First-principles data

formula	case	theory	remark	Arrhenius activation energy of molecular desorption at 250 °C [eV]	lg(k_des/s⁻¹), molecular desorption, T = 150 °C	lg(k_des/s⁻¹), molecular desorption, T = 250 °C	lg(k_des/s⁻¹), molecular desorption, T = 350 °C	lg(k_des/s⁻¹), molecular desorption, T = 450 °C
monoclinic HfO2(001) after amination to coverages of 3.8 nm⁻² bridging NH2 and 3.8 nm⁻² bridging OH	MoCl5 adsorbed, 1.06 nm² surface unit cell	transition-state theory on optB88-vdW//r2SCAN+rVV10	not checked against measurements; the adsorbed molecule has a nearly broken bond; the slab has a lower form	1.63	-0.9	2.9	5.4	7.2